{"compound": "Ba₂₇O₂₆Se", "space_group": "#225", "system": "no spin", "method": "r2SCAN0", "average volume per atom [Å³ per atom]": 21.6}
{"compound": "AgCr₃O₈", "space_group": "#12", "method": "r2SCAN", "E_form [eV atom⁻¹]": -1.75}